DFT results

According to DFT (LDA), the Ta-W compound TaW in Cmmm, orthorhombic has a formation enthalpy of -0.08 eV/atom. At the DFT-PBEsol level, Ti$_{2}$P$_{4}$Te in P-6m2, hexagonal shows a formation enthalpy of 0.06 eV/atom. According to SevenNet-l3i5 (machine-learned potential), AuLi2AsSe4 in P-42m has a formation enthalpy of -0.46 eV/atom. According to DFT-PBE, the lithium germanide Li$_{9}$Ge$_{4}$ in P6$_{3}$/mmc, hexagonal has a formation enthalpy of -0.35 eV/atom. According to DFT-PBE, BaNbS3 in P63/mmc (remark: doubtful: it includes the strain energy of another functional's geometry) has a formation enthalpy of -1.51 eV/atom. According to r2SCAN+rVV10, the magnesium zinc oxide Mg$_{2}$Zn$_{3}$O$_{5}$ in Imm2, orthorhombic (remark: doubtful: it includes the strain energy of another functional's geometry) has a formation enthalpy of -2.19 eV/atom. According to SevenNet-l3i5 (machine-learned potential), the tungsten cobalt silicide WCo$_{3}$Si$_{4}$ in R3, rhombohedral has a formation enthalpy of -0.46 eV/atom. According to DFT-PBE, the lanthanum niobium oxide LaNbO$_{4}$ in P-4m2, tetragonal has a formation enthalpy of -2.79 eV/atom. At the MACE-MPA-0 (machine-learned potential) level, the Ru-Ir compound RuIr in P4/mmm, tetragonal shows a formation enthalpy of -0.02 eV/atom. At the DFT-r2SCAN level, Hg$_{2}$PI in R3m, rhombohedral (remark: doubtful: it includes the strain energy of another functional's geometry) shows a formation enthalpy of -0.11 eV/atom. According to DFT-r2SCAN, the sodium indium tungsten oxide NaInW$_{2}$O$_{8}$ in P2, monoclinic (remark: doubtful: it includes the strain energy of another functional's geometry) has a formation enthalpy of -2.27 eV/atom. According to PET-MAD-S 1.6 (machine-learned potential), SnGe3Si12 in Cm has a formation enthalpy of 0.04 eV/atom. According to MS2, TlGeI3 in R3m (remark: doubtful: it includes the strain energy of another functional's geometry) has a formation enthalpy of -0.47 eV/atom. According to PET-OMat-S (machine-learned potential), LaHf3Bi5 in P-62m has a formation enthalpy of 0.31 eV/atom. According to revPBE, CuNi4FeS8 in F-43m (remark: doubtful: it includes the strain energy of another functional's geometry) has a formation enthalpy of -0.21 eV/atom. According to DFT-r2SCAN, the aluminum gallium sulfide Al$_{3}$GaS$_{6}$ in R3, rhombohedral (remark: doubtful: it includes the strain energy of another functional's geometry) has a formation enthalpy of -1.07 eV/atom. Experiment gives OsSe2 (Pa-3) a formation enthalpy of -120.1 kJ/mol (298.15 K). According to LAK, pyrite-type OsSe$_{2}$ has a formation enthalpy of -0.19 eV/atom. According to DFT (LDA), the tantalum niobium oxide TaNbO$_{5}$ in I4mm, tetragonal (remark: doubtful: it includes the strain energy of another functional's geometry) has a formation enthalpy of -2.91 eV/atom. According to rSCAN, the strontium magnesium titanium oxide SrMgTi$_{2}$O$_{6}$ in I4mm, tetragonal (remark: doubtful: it includes the strain energy of another functional's geometry) has a formation enthalpy of -3.24 eV/atom. At the DFT-PBEsol level, the hafnium nickel titanium silicide HfNiTi$_{2}$Si$_{4}$ in P4/mmm, tetragonal shows a formation enthalpy of -0.50 eV/atom. According to vdW-DF-cx, TaSi$_{3}$C$_{3}$Sn in R3m, rhombohedral has a formation enthalpy of 0.12 eV/atom. According to MACE-MPA-0 (machine-learned potential), TlGaTeSe in P4/mbm, tetragonal has a formation enthalpy of -0.49 eV/atom. At the SCAN level, the scandium indium nitride ScInN$_{2}$ in R-3m, rhombohedral (remark: doubtful: it includes the strain energy of another functional's geometry) shows a formation enthalpy of -1.02 eV/atom. According to DFT-PBEsol, the barium titanium lead oxide Ba$_{2}$TiPbO$_{6}$ in P4/mmm, tetragonal has a formation enthalpy of -2.43 eV/atom. According to DFT-PBE, the magnesium iron vanadium oxide Mg$_{2}$FeVO$_{6}$ in P4/mmm, tetragonal (remark: doubtful: it includes the strain energy of another functional's geometry) has a formation enthalpy of -1.82 eV/atom. According to PET-OMat-S (machine-learned potential), PtCuAl in P3m1 has a formation enthalpy of -0.36 eV/atom. At the PBE+U level, the barium vanadium platinum oxide Ba$_{6}$V$_{5}$PtO$_{18}$ in P1, triclinic shows a formation enthalpy of -2.74 eV/atom. According to revPBE, Cr$_{2}$PtSe$_{2}$Te$_{4}$ in P3m1, trigonal (remark: doubtful: it includes the strain energy of another functional's geometry) has a formation enthalpy of -0.31 eV/atom. According to DFT-PBEsol, the Mn-Pt-Ni compound Mn$_{2}$PtNi$_{5}$ in P4/mmm, tetragonal has a formation enthalpy of -0.14 eV/atom. At the DFT (LDA) level, MgHg7S6Se2 in P3m1 (remark: doubtful: it includes the strain energy of another functional's geometry) shows a formation enthalpy of -0.40 eV/atom. According to PET-OMAD-S (machine-learned potential), PbSi$_{5}$N$_{8}$ in F-43m, cubic has a formation enthalpy of -0.70 eV/atom. At the PET-OMAD-S (machine-learned potential) level, Na$_{3}$SbAs$_{2}$I$_{2}$ in Fmm2, orthorhombic (remark: doubtful: it relaxed to a cell whose proportions differ from the given one's by over 8%) shows a formation enthalpy of -0.42 eV/atom.